* CaYCuTe2S [Cmcm], Cu migration by the interstitial mechanism, charge: 1, path: the easiest: HSE06 on a learned potential's paths activation barrier for hopping 0.22 eV
* InGaAs2 [P-4m2], Li interstitial migration, ordered zinc-blende, 1+ charge state: HSE06 barrier to migration along the (0 0 1) plane 0.52 eV
* RuAl2 [Fddd], Al migration by the interstitial mechanism, path: the easiest: r2SCAN on a learned potential's paths (remark: The barrier in all three directions came out 0.06 eV below that of the easiest path, which can't be so. The two calculations differ in their size corrections or in the hops that they took to DFT, and both are that unsure) activation barrier for hopping 0.48 eV
* hafnium dioxide [P21/c], He interstitial migration, monoclinic, neutral charge state: r2SCAN barrier to migration along the (1 0 0) plane 1.74 eV, upper-bound migration barrier for 3D percolation 3.32 eV
* cobalt(II) orthosilicate [Pnma], Co vacancy (V_Co) diffusion, ion charge: 2, path: the easiest: HSE06 on a learned potential's paths activation barrier for hopping 0.71 eV
* ZrSiO4 [I41/amd], Mn migration by the interstitial mechanism, zircon-type, charge 0, unpaired electrons: 3: HSE06 energy barrier for migration along [0 0 1] 0.20 eV
* carbon, Cr interstitial migration, diamond-cubic, neutral charge state: RPA+ on HSE06's orbitals (remark: At the highest saddle the closed shell isn't the lowest electronic state; In earlier runs, with structures that HSE06 relaxed itself, its barrier was 2.75 eV, so r2SCAN's may not suit this or the later methods) migration energy for three-dimensional diffusion 3.09 eV
* SiGe, Br interstitial migration, ordered zinc-blende, 1- charge state: r2SCAN (remark: not checked against measurements) migration energy for three-dimensional diffusion 1.33 eV
* AlTi7N8 [Fm-3m], N vacancy (V_N) diffusion, path: the easiest: r2SCAN on a learned potential's paths activation barrier for hopping 4.04 eV
* famatinite Cu3SbS4 [I-42m], Cu interstitial migration, path: the easiest: r2SCAN on a learned potential's paths activation barrier for hopping 0.20 eV
* scandium(III) oxide [Ia-3], Sb interstitial migration, bixbyite, 1+ charge state: r2SCAN migration barrier in all three dimensions 2.54 eV
* Ca2Bi2O7 [Imma], Ca interstitial migration, ion charge: 2, path: the easiest: r2SCAN on a learned potential's paths activation barrier for hopping 0.40 eV
* SiC, Hf migration by the interstitial mechanism, 3C, charge +4: RPA+ on r2SCAN's orbitals (remark: r2SCAN's own value at that k-point differs by 0.42 eV from that with the cell's usual sampling, so the defect's levels disperse or its state differs; this method missed its lab check) migration energy for three-dimensional diffusion 2.39 eV
* WSe2, C migration by the interstitial mechanism, bulk 2H, charge 0: r2SCAN (remark: this method missed its lab check) hopping barrier within the (0 0 1) plane 1.81 eV
* GaSb [F-43m], N migration by the interstitial mechanism, zinc-blende, charge 0, unpaired electrons: 1: r2SCAN (remark: The search reached its limit of time before it had tried every likely hop, so a lower path is likelier than usual; The final single points moved r2SCAN's barrier by +0.23 eV, so it depends on the k-points, or on which electronic state a run finds) migration barrier in all three dimensions 0.68 eV
* BN [P63/mmc], Zr migration by the interstitial mechanism, hexagonal, charge +2, unpaired electrons: 2: r2SCAN barrier to migration along the (0 0 1) plane 0.78 eV
* calcium scandate [Pnma], Ca vacancy (V_Ca) diffusion, ion charge: 2, path: the easiest: r2SCAN on a learned potential's paths activation barrier for hopping 0.82 eV
* In2O3 [Ia-3], Al migration by the interstitial mechanism, bixbyite, charge +3: HSE06 migration barrier in all three dimensions 1.75 eV
* titania [I41/amd], Zn interstitial migration, anatase, 2+ charge state: HSE06 migration barrier in all three dimensions 0.66 eV
* K2AuSb [Cmcm], K interstitial migration, ion charge: 1, path: the easiest: r2SCAN+rVV10 on a learned potential's paths activation barrier for hopping 0.04 eV
* CaTb5Al3 [P63/mcm], Tb migration by the interstitial mechanism, path: the easiest: r2SCAN on a learned potential's paths activation barrier for hopping 0.56 eV
* A15 V3Ge [Pm-3n], vanadium vacancy (Vac_V) diffusion, path: the easiest: r2SCAN on a learned potential's paths activation barrier for hopping 0.76 eV
* aluminum arsenide, Ti interstitial migration, zinc-blende, 1+ charge state, unpaired electrons: 3: RPA+ on r2SCAN's orbitals migration energy for three-dimensional diffusion 1.93 eV
* zirconium oxide, Sb interstitial migration, monoclinic, 1- charge state: HSE06 (remark: r2SCAN's value in the smaller cell, where this and the later corrections are taken, differs from the larger cell's by 0.21 eV; this method missed its lab check) hopping barrier within the (1 0 0) plane 1.69 eV
* gallium(III) arsenide, Mn interstitial migration, zinc-blende, 2+ charge state, unpaired electrons: 5: r2SCAN migration energy for three-dimensional diffusion 0.70 eV
* Ba2ZrTiO6 [Fm-3m], Ba vacancy (V_Ba) diffusion, ion charge: 2, path: the easiest: HSE06 on a learned potential's paths activation barrier for hopping 4.54 eV
* yttrium aluminum garnet [Ia-3d], Zr interstitial migration, garnet, 2+ charge state: r2SCAN (remark: At the highest saddle the closed shell isn't the lowest electronic state; If the spin changes on the way, to 2 unpaired electrons, the barrier in r2SCAN could be as low as 1.94 eV; If the spin changes on the way, to 2 unpaired electrons, the barrier in HSE06 could be as low as 2.12 eV) migration barrier in all three dimensions 2.19 eV
* Mg30FeCrO32 [Pmmm], Mg vacancy (V_Mg) diffusion, ion charge: 2, path: the easiest: r2SCAN+U on a learned potential's paths activation barrier for hopping 2.22 eV
* silicon nitride [P63/m], Ge interstitial migration, β-phase, neutral charge state: r2SCAN energy barrier for migration along [0 0 1] 0.07 eV
* ZnSe, Na migration by the interstitial mechanism, zinc-blende, charge +1: r2SCAN (remark: this method missed its lab check) migration energy for three-dimensional diffusion 0.94 eV
* gallium(III) nitride [P63mc], Zr interstitial migration, wurtzite, 2+ charge state: r2SCAN barrier to migration along the (0 0 1) plane 1.77 eV, upper-bound migration barrier for 3D percolation 2.02 eV
* gallia, S interstitial migration, β-phase, neutral charge state: RPA+ on HSE06's orbitals (remark: this method missed its lab check) migration energy barrier in the [0 1 0] direction 0.38 eV